First-principles data

InGaAs2, recoiling As atom, CuAu-ordered zinc blende structure, bonded to 2 Ga and 2 In, 144-atom cell at 0 K, kicked along [1 -0.03 0.14], 47° from pointing at a bonded neighbour, on a line that passes 1.8 Å from the Ga atom 4.5 Å ahead, one trajectory after a recoil of 11.9 eV; PBEsol on r²SCAN geometries (remark: not checked against measurements); max. PE over trajectory frames (perfect lattice taken as zero): 8.24 eV